First-principles data

Task: estimate the HISS + transition-state theory with r²SCAN prefactors result for oxygen vacancy in low-density amorphous InGaZnO4 (4.75 g/cm³) (structure 7, 168 atoms per cell) (remark: a learned potential made the glass; not checked against measurements).
Answer: effective activation energy of defect diffusion, charge state +2, 100 to 400 °C 1.68 eV and base-10 logarithm of the diffusivity prefactor D0 in cm²/s in the +2 charge state, 100–400 °C -3.3

Q: What does DFT (r2SCAN) give for a Ga atom (with a share of the trapped electrons; neighbours O at 1.88, 1.97 and 2.02 Å; H at 1.71 Å; nearest metal In at 2.59 Å; 1.71 Å from the defect) at an O vacancy holding one H (charge -1; as H on metal; the missing O was bonded to 3 Ga; nearest metals Ga at 1.8 Å, Ga at 1.9 Å, Ga at 2.2 Å, Ga at 3.3 Å and Ga at 3.9 Å) in amorphous ternary oxide containing indium and gallium in a mole ratio of 1 to 5 (remark: not checked against measurements; a learned potential made the glass; metals trap two of the electrons, and in HSE06 such forms are almost never as stable as charge +1; without the cell's charged background, about 0.2 eV higher per unit of positive charge; with the core hole its sign may differ)?
A: The ΔEB(Ga 1s, initial state) with respect to the pristine-film Ga average is 0.17 eV and the initial-state Ga 1s core-level shift (CLS) from the same atom's binding energy in the pristine structure is 0.43 eV.

Q: What does rev-vdW-DF2//r²SCAN+rVV10 give for the reaction Al* + 3 F* + 3 Hhfac(g) → Al vacancy + Al(hfac)3(g) + 3 HF(g) at a top Al atom (originally bonded to 3 F and 3 O) on fluorinated α-Al2O3(0001) with 10.2 F/nm² (1.37 nm² supercell with the surface rebuilt) (remark: r2SCAN+rVV10 missed its lab check on which materials etch; the starting site has a lower form; the surface has many rebuilt forms, and lower ones may exist)?
A: The overall reaction energy per atom removed is 2.81 eV.

Task: estimate the HSE06-D3(BJ)//r²SCAN+rVV10 result for the reaction O-H* + MoO2Cl2 → O-MoO2Cl* + HCl at a full inhibitor layer of trimethoxy(propyl)silane (bound by Si(nPr)(OMe)3 + H* → SiC5H13O2* + CH4O; 2.5 per nm²) on a-HfO2 with a surface OH coverage of 6.7 per nm² (1.19 nm² supercell) (remark: not checked against measurements; one patch of a glass that a learned potential made; other bonds change too).
Answer: net reaction energy with reactants and products at infinite separation -0.27 eV

Task: estimate the r²SCAN+rVV10 result for a proton bonded to O at the 180° domain wall on (100) in polar orthorhombic (Pca2₁) HfO2 (with the tetragonal pattern reversed and the polar layers in register, charge +1, defect at (0.25, 0.75, 0.25) of the non-polar parent's cell, 3-fold O site, one defect per 51 Å² of wall, wall moving with oxygen crossing the cation plane) (remark: not checked against measurements).
Answer: Eb of the pristine domain wall (same wall area) 0.097 eV

Task: estimate the harmonic transition-state theory on r²SCAN+rVV10//rev-vdW-DF2 result for the formation of Mo(NH2)Cl* and H* from Mo(NH3)Cl* on the Mo/N-terminated β-Mo2N(001) slab (remark: the same calculation in rev-vdW-DF2 missed its lab check on barriers; the program warned about an electronic state).
Answer: lg(k_rev/s⁻¹) at 300 °C, site-normalised, unit coverages -2.8

Q: What does r²SCAN on r²SCAN+rVV10 geometries give for a Sn atom (in C6H18N3Sn; bonded to 3 N, and to 2 Ru of the surface) of reacted Sn(NMe2)4 (split into C6H18N3Sn (on Ru) and C2H6N (on Ru)) on Ru(0001) slab with an ordered (2×2) overlayer of O adatoms in threefold hcp positions (¼ monolayer) (adsorbed at an areal density of 0.99/nm²) (remark: other products may be lower)?
A: The initial-state Bader charge of Sn (no core hole) is 1.54 e, the Bader charge of Sn with the core hole (hole charge included) is 1.60 e and the ΔN_Bader of the adsorbate (core-hole state minus ground state, overestimates charge transfer) is 0.89.

Task: estimate the HSE06 (partly with r²SCAN force constants) + T-matrix and Boltzmann transport result for a Co dopant on an Al site (CoAl) in B3 AlP (defect conc. 1E20/cm3, q = -1, 3 unpaired e⁻, excl. free-carrier scattering) (remark: the same calculation in r2SCAN missed its lab check on dopants that give free carriers; the defect's scattering is probably a little low; leaves out scattering by the defect's spin or reorientation).
Answer: average rate of phonon scattering by defects at 1 THz from bond-stiffness changes alone 0.029 ns⁻¹, average rate of phonon scattering by defects at 1.5 THz from bond-stiffness changes alone 0.15 ns⁻¹, average rate of phonon scattering by defects at 2 THz from bond-stiffness changes alone 0.50 ns⁻¹, average rate of phonon scattering by defects at 3 THz from bond-stiffness changes alone 3.1 ns⁻¹, average rate of phonon scattering by defects at 4 THz from bond-stiffness changes alone 9.8 ns⁻¹ and average rate of phonon scattering by defects at 6 THz from bond-stiffness changes alone 17 ns⁻¹

Q: What does r²SCAN + T-matrix and Boltzmann transport give for As on Al's site in AlSb (F-43m) (neutral, 1e20 defects/cm³) (remark: this method missed its lab check)?
A: The mean defect scattering rate of 0.5 THz phonons is 0.32 ns⁻¹, the mean defect scattering rate of 1 THz phonons is 9.6 ns⁻¹, the mean defect scattering rate of 1.5 THz phonons is 170 ns⁻¹, the mean defect scattering rate of 2 THz phonons is 73 ns⁻¹ and the mean defect scattering rate of 3 THz phonons is 45 ns⁻¹.

Q: What does DFT (r2SCAN) give for Al9Co2Sr (P6/mmm) (at the r2SCAN equilibrium geometry)?
A: The average Fermi velocity is 7.61 ×10⁵ m/s.

Q: What does DFT (LDA) give for polar orthorhombic ZrO2 (space group 29) with cation-site Sr at 3.12% and compensating O vacancies on 1.56% of the O sublattice ((001) film, in-plane biaxial strain -2%, a single quasi-random Zr31SrO63 configuration, best (lowest) unconstrained path found for reversing P in 32 f.u.) (remark: not checked against measurements; the path passes a structure below both polar states)?
A: The polarization reversal barrier is 26.9 meV per formula unit.

Q: What does harmonic transition-state theory on r²SCAN+rVV10//rev-vdW-DF2 give for the reaction EtCpH* → (EtCp)* + H* on Al/Co-terminated CoAl(110) (EtCpH: 1-ethylcyclopentadiene) (remark: the same calculation in rev-vdW-DF2 missed its lab check on barriers; the slab's lower magnetic state isn't used)?
A: The log10 kf(200 °C) in s⁻¹ is 7.3, the log10 kf(300 °C) in s⁻¹ is 8.5, the log10 kf(400 °C) in s⁻¹ is 9.4, the lg(k_rev/s⁻¹) at 300 °C, site-normalised, unit coverages is 4.7 and the log10 of the probability of reaction per surface impingement from the gas at 300 °C is 0.0.

Task: estimate the harmonic transition-state theory on RPBE//rev-vdW-DF2 result for the reaction Ni(Cp)* → Ni* + (Cp)* on Al/Ni-terminated NiAl(110) precovered with 2.1 I per nm² (0.94 nm² cell) (remark: only an estimate, as no saddle converged).
Answer: log10 kf(200 °C) in s⁻¹ -6.9, log10 kf(300 °C) in s⁻¹ -3.5, log10 kf(400 °C) in s⁻¹ -1.0 and lg(k_rev/s⁻¹) at 300 °C, site-normalised, unit coverages 9.4

Q: What does ωB97M-V//ωB97X-D3(BJ) give for HfCl4 + SiH3N(CH3)2 → Hf(N(CH3)2)Cl3 + SiH3Cl (ligand exchange, gas phase) (remark: not checked against measurements)?
A: The enthalpy of reaction at 298 K is 22.8 kJ/mol, the ΔG of reaction at 100 °C and 1 bar is 21.8 kJ/mol, the ΔG of reaction at 200 °C and 1 bar is 21.9 kJ/mol, the ΔG of reaction at 300 °C and 1 bar is 22.1 kJ/mol and the ΔG of reaction at 400 °C and 1 bar is 22.4 kJ/mol.

Q: What does harmonic transition-state theory on RPBE//rev-vdW-DF2 give for the elementary step CH2NH(ad) → CH2(ad) + NH(ad) on TiSi(210) terminated by Si atoms (axis order b < c < a)?
A: The log10 kf(200 °C) in s⁻¹ is 3.6, the log10 kf(300 °C) in s⁻¹ is 5.4, the log10 kf(400 °C) in s⁻¹ is 6.7, the lg(k_rev/s⁻¹) at 300 °C, site-normalised, unit coverages is -4.1 and the log10 of the probability of reaction per surface impingement from the gas at 300 °C is -6.2.

Task: estimate the DFT (PBEsol) result for a 4-atom Rh cluster on monolayer MoTe2 (unreacted with the surface) (remark: the same calculation in r2SCAN+rVV10 missed its lab check; the flat form isn't level).
Answer: energy of the heaped or upright form less the flat-lying form 0.03 eV

Task: estimate the r²SCAN on r²SCAN+rVV10 geometries result for a surface Al atom (bonded to 3 N, and to C of the adsorbate; 0.1 Å below the adsorbate-free surface's top heavy atom) beside intact adsorbed MgCp2 on bare, unpassivated (10-10) AlN (adsorbed at an areal density of 1.08/nm²) (remark: partly dissociated, with a bond stretched by over 18%).
Answer: initial-state Bader charge of Al (no core hole) 2.37 e and Bader charge of Al with the core hole (hole charge included) 2.52 e

Task: estimate the r²SCAN with semicore states result for a Ga atom (bonded to 5 O at 1.84 to 2.24 Å) in In-Ga-Zn oxide (amorphous, 2:2:1 metal atomic ratio) (defect-free, melt-quenched sample 6) (remark: such values missed their lab check; a learned potential made the glass).
Answer: ⁷¹Ga QCC (C_Q) 17.4 MHz

Q: What does PBEsol ΔSCF on r²SCAN+rVV10 geometries give for a Si atom (in C3H8ClOSi; bonded to O, C and Cl, and to O of the surface) of the adsorbed product of the step O-Si(nPr)Cl2* + H2O → O-Si(nPr)Cl(OH)* + HCl (earlier: Si(nPr)Cl3 binds at O-H and loses Cl as HCl) on amorphous SiO2 surface at a coverage of 4.1 OH per nm² (adsorbed at an areal density of 0.69/nm²) (remark: not checked against measurements; one small patch, and a learned potential made the glass; the surface is metastable, as it has a lower form; the product may have lower forms)?
A: The core-level Si 2p3/2 binding-energy shift (relative to Si bonded to C and 3 Cl in gaseous Si(nPr)Cl3) is -0.86 eV.

Task: estimate the r²SCAN ΔSCF on r²SCAN+rVV10 geometries result for a C atom (bonded to 2 H, C and Ga; one of 3 alike) of intact adsorbed GaEt3 on O-terminated TiN(111) (1 ML of O on the sites of the next N layer, with H on one third of the O atoms) (adsorbed at an areal density of 1.08/nm²) (remark: not checked against measurements; an idealized termination; the hole is probably overscreened in this small cell).
Answer: core-level C 1s binding-energy shift (relative to C bonded to 2 H, C and Ga in gaseous GaEt3, after adding the adsorbate-free surface's work function) -1.92 eV and final-state (screening) part of the C 1s shift (relative to C bonded to 2 H, C and Ga in gaseous GaEt3, after adding the adsorbate-free surface's work function) -1.33 eV

Q: What does rev-vdW-DF2 give for the dissociation of adsorbed CH3CCH2 into adsorbed CH2CCH2 and H on the Al/Ir-terminated IrAl(110) surface (remark: not checked against measurements)?
A: The reaction energy relative to isolated adsorbed species, without coadsorbate interactions is -0.03 eV.

Task: estimate the LAK on r²SCAN geometries result for an O atom (bonded to 1 Ga and 3 Zn; 2.60 Å from the defect) at interstitial H (charge -1; as a hydroxyl; nearest metals Zn at 2.5 Å, In at 2.6 Å, In at 2.6 Å, Ga at 2.7 Å and Zn at 2.9 Å) in amorphous In-Ga-Zn oxide (In:Ga:Zn = 5:1:6) (remark: such values missed their lab check; a learned potential made the glass; it may ionize in a larger cell; metals trap two of the electrons, and in HSE06 such forms are almost never as stable as charge +1).
Answer: ¹⁷O quadrupole coupling C_Q (eQV_zz/h) -2.59 MHz

Q: What does optB88-vdW//PBE0-D3(BJ) give for the gas-phase reaction Ir(acac)3 → Ir(acac)2(CH3) + CH3C(O)CHCO (acac: acetylacetonate) (remark: the same calculation in ωB97M-V missed its lab check on main-group barriers; a bond opens before this saddle, over an unknown barrier)?
A: The ΔH‡(298 K), single step is 341.0 kJ/mol.

Task: estimate the RPBE//rev-vdW-DF2 result for the reaction Ti(N(CH3)2)3(Cp)* → Ti(N(CH3)2)2(Cp)* + N(CH3)2* on Si-terminated C54-TiSi2(111).
Answer: TS energy vs. gas-phase reactant 1.12 eV